Formula, System, Method, Remark, Result
polar orthorhombic (Pca21) ZrO2 with Dy on 18.8% of the cation sites and compensating vacancies on 4.69% of the O sites, "stress-free, one quasi-random Zr26Dy6O61 cell", r2SCAN+rVV10, the polar phase is strongly distorted; a more distorted form of the stress-free polar phase is lower, mean Bader charge of Dy 2.19 e; mean Bader charge of Zr 2.68 e; mean Bader charge of O -1.36 e
Dy-doped Pbcn HfO2 (6.25 cat.% Dy) with compensating O vacancies on 1.56% of O sites, "stress-free, Hf30Dy2O63 SQS supercell, one configuration", r2SCAN+rVV10, -, mean Bader charge of Dy 2.21 e; mean Bader charge of Hf 2.73 e; mean Bader charge of O -1.37 e